According to r²SCAN+rVV10, Pb8Se3STe4 (R-3m) has a directional harmonic mean hole mass ⟨1/mh*⟩⁻¹ of 0.109 m0.
At the r²SCAN+rVV10 level, BiSbSTe2 (No. 8) shows a directional harmonic mean hole mass ⟨1/mh*⟩⁻¹ of 0.512 m0.
At the r²SCAN+D3(BJ) level, a two-dimensional (2D) nanosheet of P-AuBr (3-layer slab) (remark: doubtful) shows a directional harmonic mean hole mass ⟨1/mh*⟩⁻¹ of 0.413 m0.
According to PBE+rVV10L, a sheet of WSSe (R3m) (3 layers) has a directional harmonic mean hole mass ⟨1/mh*⟩⁻¹ of 0.900 m0.